At the ωB97M-V//ωB97X-D3(BJ) level, the gas-phase dissociative ionization e⁻ + SeH(iPr) → SeH⁺ + iPr + 2 e⁻ (remark: not checked against measurements) shows a thermochemical threshold energy at 0 K of 12.29 eV.

At the PBEsol level, the V_Nb–Si_Nb center in bcc Nb (most stable configuration on the diffusion path) (remark: this method missed its lab check) shows a lowest principal value of the elastic dipole (positive if it expands the crystal) of -16.5 eV, a middle principal value of the elastic dipole (positive if it expands the crystal) of -16.5 eV and a highest principal value of the elastic dipole (positive if it expands the crystal) of -13.2 eV.

According to r2SCAN + T-matrix and Boltzmann transport, Y on In's site in zinc-blende InP (F-43m) (neutral, 1e20 defects/cm³) (remark: this method missed its lab check) has a mean phonon-defect scattering rate from the mass change alone (0.5 THz) of 0.0026 ns⁻¹, a mean phonon-defect scattering rate from the mass change alone (1 THz) of 0.057 ns⁻¹, a mean phonon-defect scattering rate from the mass change alone (1.5 THz) of 0.55 ns⁻¹, a mean phonon-defect scattering rate from the mass change alone (2 THz) of 4.5 ns⁻¹ and a mean phonon-defect scattering rate from the mass change alone (3 THz) of 13 ns⁻¹.

According to ωB97M-V//PBE0-D3(BJ), the gas-phase reaction Ge(acac)2 + H2O → Ge(OH)(acac) + Hacac (acac: acetylacetonato) (remark: not checked against measurements) has a reaction enthalpy at 298 K of 7.5 kJ/mol, a Gibbs energy of reaction at 298 K and 1 bar of -6 kJ/mol, a Gibbs energy of reaction at 500 K and 1 bar of -17 kJ/mol and a Gibbs energy of reaction at 700 K and 1 bar of -27 kJ/mol.